formula & symmetry & system & observed & theory & remark & result \\
\hline
ordered Mg₀.₅Zn₀.₅O & P4/mmm, No. 123 & uniaxially strained by +1.5% along [110] & Mg0.5Zn0.5O (alloy): band gap 4.5 eV (film, metastable solid solution) & GGA-PBEsol & - & calculated electronic band gap 1.45 eV \\
Ru2N & R-3m & - & - & DFT-LDA & - & crystal density 11.26 g/cm^3; ⟨d_NN⟩ 2.103 Å; unit-cell parameter a 2.707 Å; c lattice constant 15.07 Å; ⟨d⟩ from the Ru site to its 3 NNs 2.103 Å \\
La₂YAl₃O₉ & P3̄m1, No. 164 & - & - & PBE0 & - & calculated E_g (direct) 5.752 eV \\
rutile TiO₂ & P4₂/mnm, No. 136 & (001) plane strained biaxially by +2.25% & unstrained TiO2 (rutile, P42/mnm): smallest direct gap 3.2 eV & PBE0 & - & calculated E_g (direct) 4.060 eV \\
Ag₄CuAl₅ & P6̄m2, No. 187 & uniaxially strained by -1.5% along [0001] & - & PET-MAD-S 1.6 (machine-learned potential) & - & cell volume per atom 15.9 Å³/atom \\
BaSnZr₂O₆ & P4/mmm, No. 123 & - & - & r²SCAN & doubtful: it includes the strain energy of another functional's geometry & E_form -3.07 eV per atom \\
ScInSi₂O₇ & C2, No. 5 & +3% axial strain along [010] at fixed cross-section & - & MACE-MPA-0 (machine-learned potential) & - & E_strained − E_unstrained 7.337 meV per atom; uniaxial stress (tension positive) 6.343 GPa \\
Ba₅SnO₆ & - & free-standing 2D crystal, same cell size and shape as Pb₅SnO₆ & - & r²SCAN & doubtful: the gap is so narrow that the bands may be inverted & direction-averaged hole mass m_h (harmonic mean) 2.744 m₀ \\
Cu2NiPbS4 & I-4 & - & - & SevenNet-0 (machine-learned potential) & - & lowest optical phonon frequency at Γ (imaginary shown as negative) 52.09 1/cm \\
NiAs-type TiSb & P63/mmc & - & - & DFT-LDA & - & electronic density of states near the Fermi level (within about 0.2 eV) 0.891 states/eV per atom; Fermi-surface average of v_F 2.533 10⁵ m/s \\
TiCoAgAl & P4mm, No. 99 & - & - & GGA-PBE & - & electronic density of states near the Fermi level (within about 0.2 eV) 0.823 states/eV per atom; Fermi-surface average of v_F 2.868 10⁵ m/s; spin polarization near the Fermi level 26.17 %; maximum local spin moment 0.461 μB; direction-averaged ω_p 4.113 eV; Drude ħω_p (ab-plane component) 4.457 eV \\
HfTiO4 & I-4m2 & at 15 GPa & HfTiO4 (orthorhombic, Pbcn): optical gap 3.42 eV (film, as deposited, indirect allowed transition, XPS Hf:Ti 0.48:0.52, optical absorption) & GW (G₀W₀@PBE) & - & calculated electronic band gap 3.92 eV \\
CdMnTa₂O₇ & Ima2, No. 46 & - & - & r²SCAN & - & maximum local spin moment 4.590 μB \\
Cs₂ZrF₄Br₂ & P4/mmm, No. 123 & uniaxially strained by +2% along [001] & - & DFT-LDA & - & calculated electronic band gap 0.00 eV \\
AlSc2N3 & Immm & - & - & GGA-PBE & - & unit-cell parameter a 3.085 Å; unit-cell edge length b 4.466 Å; c lattice constant 9.237 Å; crystal density 4.147 g/cm^3; ⟨d_NN⟩ 2.141 Å; minimum first-shell distance around Sc 2.176 Å \\
ordered Mg₀.₅Cd₀.₅CoO₂ & Pm, No. 6 & - & - & r²SCAN & not the ground state & cell volume per atom 12.8 Å³/atom \\
Zn₆Bi₃As & R3̄m, No. 166 & - & - & GGA-PBEsol & - & cell volume per atom 24.6 Å³/atom \\
TiSi₂O₆ & C222, No. 21 & 33% unlike-species pairs, C222 ordering & - & DFT-LDA & - & energy relative to the C222 ordering with 67% unlike pairs 10.79 meV per atom \\
MgZn6O7 & C2/m & - & - & MACE-MPA-0 (machine-learned potential) & - & cell volume per atom 10.1 Å³/atom \\
VOCl & Pmmn, No. 59 & (001) plane strained biaxially by +2.25% & - & SevenNet-0+D3(BJ) (machine-learned potential) & - & lowest optical phonon frequency at Γ (imaginary shown as negative) 60.80 1/cm \\
wurtzite GaN & P63mc & - & electronic permittivity 5.35 (hexagonal, 298 K), refractive index 2.33 (hexagonal, at 1240 nm, at 1 eV) & GGA-PBEsol & - & lowest optical phonon frequency at Γ (imaginary shown as negative) 136.4 1/cm; direction-averaged optical dielectric constant 5.902; zero-frequency electronic refractive index (directional average) 2.429 \\
PrTiO2S & P4/mmm & - & - & GGA-PBE & not the ground state & cell volume per atom 15.2 Å³/atom \\
zinc-blende GaP & F-43m & - & band gap 2.26 eV (approximate) & GW (G₀W₀@PBE) & - & calculated electronic band gap 2.15 eV \\
LiBiTe₂ & R3m, No. 160 & - & - & PET-MAD-S 1.6 (machine-learned potential) & without LO-TO splitting & highest Γ-point phonon frequency 264 1/cm \\
CdSiO₃ & C2/m, No. 12 & (100) plane strained biaxially by -3% & - & MACE-MPA-0 (machine-learned potential) & - & E_strained − E_unstrained 17.16 meV per atom; half-trace of the in-plane stress tensor (compression negative) -6.873 GPa \\
lithium niobate-type TiFeO₃ & - & (0001) in-plane biaxial strain of +1%, no out-of-plane cell relaxation & - & GGA-PBE & - & magnetic moment 0.00 μB per atom \\
Co₅Cu₃ & P6̄m2, No. 187 & - & - & GGA-PBE & - & magnetic moment 1.03 μB per atom \\
SnPtS₄ & P2/m, No. 10 & - & - & DFT-LDA & - & direction-averaged hole mass m_h (harmonic mean) 0.458 m₀ \\
IrCo3Si4 & R3 & - & - & GFN1-xTB (tight binding) & - & cell volume per atom 12.4 Å³/atom \\
ordered Ba₀.₇₅Ca₀.₂₅ & Fm3̄m, No. 225 & - & - & PET-OMAD-S (machine-learned potential) & - & cell volume per atom 52.9 Å³/atom \\
ordered Cd₀.₂₅Zn₀.₇₅Te & P3m1, No. 156 & (0001) in-plane biaxial strain of +2.4%, no out-of-plane cell relaxation & - & DFT-LDA & - & CBM effective mass 0.06 m₀ \\
InGa₂SbAs₂ & P3m1, No. 156 & - & - & MACE-MPA-0 (machine-learned potential) & without LO-TO splitting & highest Γ-point phonon frequency 230 1/cm \\